DFT results

PBE gives orthorhombic I (Cmce) (remark: it relaxed far from the starting structure) an a of 9.093 Å and a unit cell dimension c of 9.824 Å. In the lab, it shows a = 4.78, c = 9.77 Å (on the paper's own axes). RPBE predicts that hexagonal lanthanum germanide La₅Ge₃ (P6₃/mcm) has an a of 9.107 Å and a unit cell dimension c of 7.033 Å. In experiments on it, a = 8.958, c = 6.795 Å (Mn5Si3 type, x-ray diffraction).